{"compound": "Li₃NbO₄", "space_group": "I4̄3m, #217", "system": "Pb dopant on a Li site, 1 in every 12 substituted", "method": "LDA+U", "total spin magnetic moment of the cell [Bohr magnetons]": 0.958, "maximum local spin moment [Bohr magnetons]": 0.303}
{"compound": "Pb₃Sn₂Se₅(010) surface", "space_group": "Immm, #71", "system": "9.1 Å thin film", "method": "GAM", "conduction band minimum below the vacuum level [eV]": 3.5}
{"compound": "Y₄PdCu₂Zn(112̄0) surface", "space_group": "R3̄m, #166", "system": "4.9 Å thin film", "method": "PBEsol", "density of states N(E) averaged over approximately EF ± 0.2 eV [states/eV per atom]": 1.075}
{"compound": "Ru₅Ni₂(112̄0) surface", "space_group": "R3̄m, #166", "system": "4.0 Å thin film", "method": "r²SCAN", "average nearest-neighbour interatomic distance [Å]": 2.433, "slab thickness between the outermost nuclei [Å]": 2.438, "minimum interatomic distance [Å]": 2.288}